Calculated properties

Rh3Mg9La (space group C2/m) by DFT (r2SCAN) → permittivity at 633 nm (ε1) -7.8, permittivity at 633 nm (ε2) 15
GaIr6Fe (space group P4/mmm) by DFT (r2SCAN) → permittivity at 633 nm (ε1) -15, permittivity at 633 nm (ε2) 45
SrAg2GaAl (space group P4/nmm) by DFT (r2SCAN) → permittivity at 633 nm (ε1) -15, permittivity at 633 nm (ε2) 11
Fe4TiY (space group F-43m) by DFT (r2SCAN) → permittivity at 633 nm (ε1) -9.3, permittivity at 633 nm (ε2) 29
Sc2IrIn8 (space group P4/mmm) by DFT (r2SCAN) → permittivity at 633 nm (ε1) -5.1, permittivity at 633 nm (ε2) 28
Al4PdNiY2 (space group Amm2) by DFT (r2SCAN) → permittivity at 633 nm (ε1) -3.2, permittivity at 633 nm (ε2) 20
Al4Zn3Sr2Si (space group P-4m2) by DFT (r2SCAN) → permittivity at 633 nm (ε1) 3.0, permittivity at 633 nm (ε2) 27
LaRhAuSi2 (space group I-4m2) by DFT (r2SCAN) → permittivity at 633 nm (ε1) 0.79, permittivity at 633 nm (ε2) 12
AuNiNbTi (space group P4mm) by DFT (r2SCAN) → permittivity at 633 nm (ε1) 6.8, permittivity at 633 nm (ε2) 32
Be8Re3Ta (space group P3m1) by DFT (r2SCAN) → permittivity at 633 nm (ε1) 4.9, permittivity at 633 nm (ε2) 23
Sn2Sr6Ge (space group P-62m) by DFT (r2SCAN) → permittivity at 633 nm (ε1) 3.0, permittivity at 633 nm (ε2) 21
RhRuVGe (space group I-4m2) by DFT (r2SCAN) → permittivity at 633 nm (ε1) 19, permittivity at 633 nm (ε2) 32